Computed values

Task: estimate the r2SCAN meta-GGA result for the (100) surface of VCr7 in I4/mmm (4.0 Å film).
Answer: work function Φ 4.70 eV

Q: What does HSE06 hybrid DFT give for the (110) surface of Nb2VMo in F-43m (8.9 Å film)?
A: The theoretical VBM–CBM gap is 0.00 eV.

Q: What does DFT-LDA give for the (100) surface of Ga4GeSb2Te in I-42m (15.1 Å film) (remark: doubtful: it includes the strain energy of another functional's geometry)?
A: The surface energy is 0.89 J/m².

Q: What does optPBE-vdW give for LaIrAl in Pnma (remark: doubtful: it includes the strain energy of another functional's geometry)?
A: The ΔHf is -0.90 eV per atom.

Task: estimate the WC result for a (0001)-oriented surface of hexagonal Ru3Co intermetallic in #194 (8.3 Å thin film).
Answer: DOS within ~0.2 eV of EF 1.150 states/eV per atom

Task: estimate the r2SCAN meta-GGA result for a neutral vacancy on the Zr sublattice (14-fold site) in trigonal zirconium iron silicide (Zr6FeSi2) in #157 (supercell size: 27 atoms, reference: pure elements).
Answer: ΔEf 2.75 eV

Q: What does r2SCAN meta-GGA give for Y2Ni2Ga in Immm?
A: The ΔHf is -0.57 eV per atom.

Task: estimate the HSE06 hybrid DFT result for GaBi2 in I4/mmm (remark: doubtful: it includes the strain energy of another functional's geometry).
Answer: ΔHf 0.14 eV per atom

Task: estimate the PBEsol+DMFT result for tetragonal yttrium ruthenium zinc carbide (YRu2Zn2C) in #123.
Answer: largest screened d-shell local moment in the paramagnetic phase 0.057 Bohr magnetons and max. d-shell μ_inst 1.463 Bohr magnetons

Q: What does optB88-vdW give for rhombohedral Zn6HgS5Se2 in #160?
A: The theoretical largest gap near EF is 0.302 eV and the theoretical energy of the lowest unoccupied state relative to the highest occupied state is 0.302 eV.

Q: What does r2SCAN meta-GGA give for the (11-20) surface of Co5Cu in P-6m2 (3.7 Å film)?
A: The DOS within ~0.2 eV of EF is 0.808 states/eV per atom and the largest local spin magnetic moment μ_spin is 2.150 Bohr magnetons.

Task: estimate the DFT-LDA result for a neutral vacancy on the Te sublattice (next to 2 Bi and 4 In) in tetragonal indium bismuth telluride (In3BiTe4) in #139 (supercell size: 32 atoms, reference: pure elements) (remark: doubtful: it includes the strain energy of another functional's geometry).
Answer: ΔEf 1.65 eV

Q: What does HSE06 hybrid DFT give for a (11-20)-oriented surface of trigonal cesium rubidium zinc phosphide (CsRbZn2P2) in #164 (6.1 Å thin film)?
A: The ⟨dNN⟩ is 2.651 Å, the film thickness t from the outermost nuclear positions is 5.326 Å and the shortest interatomic distance d_min is 2.209 Å.

Q: What does HSE06 hybrid DFT give for the (10-10) surface of WCo in R-3m (4.6 Å film) (remark: doubtful: it includes the strain energy of another functional's geometry)?
A: The surface energy is 3.07 J/m².

Q: What does r2SCAN+D3(BJ) give for a (001)-oriented surface of orthorhombic Nb6Mo5Pt intermetallic in #71 (20.3 Å thin film)?
A: The DOS within ~0.2 eV of EF is 0.640 states/eV per atom.

Q: What does GAM give for the (10-10) surface of SrPdIn in P-62m (6.5 Å film) (remark: doubtful)?
A: The DOS within ~0.2 eV of EF is 0.457 states/eV per atom.

Q: What does DFT-LDA give for a (11-20)-oriented surface of rhombohedral Zn3Cd2S2Se3 in #160 (6.0 Å thin film) (remark: doubtful: it includes the strain energy of another functional's geometry)?
A: The surface energy is 0.50 J/m².

Task: estimate the WC result for orthorhombic RhCo2Ni3Al6 intermetallic in #38.
Answer: DOS within ~0.4 eV of EF 0.506 states/eV per atom

Q: What does DFT-LDA give for V3Al in Fm-3m (remark: doubtful: the average over energy may be far from the value at the Fermi level itself, and can even change the other way)?
A: The DOS within ~0.4 eV of EF is 1.137 states/eV per atom.

Task: estimate the SevenNet-l3i5 (machine-learned potential) result for orthorhombic V11Mo intermetallic in #71.
Answer: Hill shear modulus 48.29 GPa, Young's modulus E in the Hill approximation 133.2 GPa, Hill-averaged Poisson ratio 0.379, polycrystalline longitudinal sound velocity 6.103 km s⁻¹, isotropic aggregate VS 2.693 km s⁻¹ and θD from the mean sound velocity 378.8 K

Q: What does DFT (PBEsol) give for a (110)-oriented surface of tetragonal niobium telluride (Nb5Te4) in #87 (7.3 Å thin film)?
A: The DOS within ~0.2 eV of EF is 0.794 states/eV per atom.

Task: estimate the HSE06 hybrid DFT result for a C substitutional on O in rutile-type iridium oxide (12.5% C doping).
Answer: DOS within ~0.4 eV of EF 0.262 states/eV per atom

Q: What does r2SCAN meta-GGA give for the (11-20) surface of CoAu2CuSn4 in P3m1 (8.2 Å film)?
A: The work function Φ is 4.53 eV.

Task: estimate the PET-OMAD-S (machine-learned potential) result for the (001) surface of Pd8Ga2Ge in Immm (11.4 Å film).
Answer: surface energy 1.62 J/m²

Q: What does DFT (PBEsol) give for a (001)-oriented surface of orthorhombic NbSn intermetallic in #63 (11.1 Å thin film)?
A: The surface energy is 2.10 J/m².

Q: What does LAK give for a (100)-oriented surface of orthorhombic calcium lead sulfide (CaPb4S5) in #71 (8.3 Å thin film)?
A: The ionization energy is 4.66 eV.

Q: What does DD-r2SCANH give for a Nb substitutional on Ti (site 3 of 3) in layered lithium trititanate (on 1 of 12 sublattice sites)?
A: The theoretical energy of the lowest unoccupied state relative to the highest occupied state is 0.000 eV.

Q: What does N12 give for a (101)-oriented surface of tetragonal ordered Ti2Ge0.5Si0.5 in #124 (7.7 Å thin film)?
A: The DOS within ~0.2 eV of EF is 1.023 states/eV per atom.

Task: estimate the r2SCAN meta-GGA result for a (11-20)-oriented surface of rhombohedral Ga5N2PAs2 in #160 (3.6 Å thin film).
Answer: ionization energy 5.78 eV

Task: estimate the DFT (PBEsol) result for a neutral Cr vacancy in Mo2CrIr5 in Amm2 (32-atom cell).
Answer: DOS within ~0.4 eV of EF 0.728 states/eV per atom

Q: What does r2SCAN+D3(BJ) give for a (100)-oriented surface of monoclinic potassium silver fluoride (KAgF5) in #12 (8.5 Å thin film)?
A: The DOS within ~0.2 eV of EF is 0.068 states/eV per atom.

Task: estimate the HISS result for a (010)-oriented surface of NbLuSr2O6 double perovskite (11.6 Å thin film).
Answer: theoretical minimum direct band gap 5.247 eV